Simulation summary

In₂GaPSb₂ (space group P3m1)
functional: DFT (LDA)
formation energy: -0.12 eV atom⁻¹